bond-breaking step CH3CH(CH3)OH* → CH3C(CH3)OH* + hydrogen adatom on iridium (111) with a preadsorbed CH2CHCH2 density of 2.9 nm⁻², supercell area of 1.03 nm² | harmonic transition-state theory on RPBE//rev-vdW-DF2 (remark: the layer rearranges into a higher form than its reference, and a lower one may exist; may be too fast, as any rise to the separated fragments isn't counted) | log₁₀ of the reaction probability per gas-surface collision at 300 °C, without blocking by the layer: -23.2
N2H4* → NH2NH* + H* on Ru(0001) with 3.1 Me-amd per nm², 1.59 nm² cell, Me-amd: N,N'-dimethylacetamidinate | harmonic transition-state theory on RPBE//rev-vdW-DF2 (remark: any barrier to entering the layer is left out) | log₁₀ of the reaction probability per gas-surface collision at 300 °C, without blocking by the layer: -16.4
the reaction Rh(C2H4)2(Cp)* → Rh(C2H4)2* + (Cp)* on Rh(111) precovered with 3.8 NH per nm², 1.57 nm² cell | harmonic transition-state theory on r2SCAN+rVV10//rev-vdW-DF2 (remark: the same calculation in rev-vdW-DF2 missed its lab check on clean surfaces' barriers; the energy of spin polarization is rev-vdW-DF2's; any barrier to entering the layer is left out; only an estimate, as no saddle converged; the slab's lower magnetic state isn't used; may be too fast, as any rise to the separated fragments isn't counted) | log₁₀ of the reaction probability per gas-surface collision at 300 °C, without blocking by the layer: -2.3
bond-breaking step HCOOH* → COOH* + hydrogen adatom on molybdenum (110) with a preadsorbed CO density of 10.7 nm⁻², supercell area of 1.12 nm² | harmonic transition-state theory on optB88-vdW//rev-vdW-DF2 (remark: the same calculation in rev-vdW-DF2 missed its lab check on clean surfaces' barriers; the barrier may be too high, as the path starts above the reactants' lowest state; any barrier to entering the layer is left out) | log₁₀ of the reaction probability per gas-surface collision at 300 °C, without blocking by the layer: -7.1